Task: estimate the DFT (LDA) result for Zr3TiNi4Ge4 (No. 215).
Answer: TiNiGe–ZrNiGe mixing energy (F-43m endmembers as reference) 14.22 meV per atom